With r2SCAN on HSE06 geometries, we obtain for a defect pair of a Mn dopant on a Ga site and a N monovacancy (Mn_Ga–V_N) in GaN (charge -1, spin 2, about C1 symmetry, nucleus: Ga with 3 N at 1.95 to 1.98 Å, 2.83 Å from the atom with the most spin) (remark: may be spin-contaminated) a ⁶⁹Ga quadrupole coupling constant of 18.4 MHz and a net unpaired spin inside the atomic Voronoi polyhedron of -0.028 electrons.